Calculated properties

vdW-DF3-opt1 predicts that Ti6Nb2MoNi3 in Cmmm has a density of states within about 0.4 eV of the Fermi energy of 1.060 states/eV per atom.
DFT (LDA) gives LaCuSi3 in #42 a density of states within about 0.4 eV of the Fermi energy of 0.397 states/eV per atom.
r2SCAN-L gives Ag4SeS3 in Pm a density of states within about 0.4 eV of the Fermi energy of 0.403 states/eV per atom.
SCAN+rVV10 predicts that V2Se3Te in #187 (on the lattice of Mo2Se3Te) has a density of states within about 0.4 eV of the Fermi energy of 0.352 states/eV per atom, a spin polarization near the Fermi level of -20.78 % and a largest atomic spin magnetic moment of 1.143 μB.
rev-vdW-DF2 gives Cr4In in #2 a density of states within about 0.4 eV of the Fermi energy of 0.851 states/eV per atom.
DFT (LDA) gives In7Sn2 in #162 a density of states within about 0.4 eV of the Fermi energy of 0.431 states/eV per atom.
DFT (LDA) gives MgGeSe3 in #148 a density of states within about 0.4 eV of the Fermi energy of 0.246 states/eV per atom.
DFT-PBEsol predicts that SrNbO3 in R-3c has a density of states within about 0.4 eV of the Fermi energy of 0.253 states/eV per atom.